DFT results

Within r2SCAN+rVV10, a free-standing (110) film of 8 cation layers cut from monoclinic (P21/c) ZrO2 (with 2 H2O taken up on each face per 39 Å² cell) (remark: not checked against measurements) is found to have an energy relative to the bulk monoclinic (P21/c) phase and free H2O at 0 K of 86.1 meV per cation.
CpH/Cu(111) was studied in rev-vdW-DF2 (remark: this method missed its lab check on binding energies), where its harmonic free energy of adsorption at 10 Pa (200 °C) equals 0.63 eV, its harmonic free energy of adsorption at 10 Pa (300 °C) equals 0.88 eV and its harmonic free energy of adsorption at 10 Pa (400 °C) equals 1.13 eV.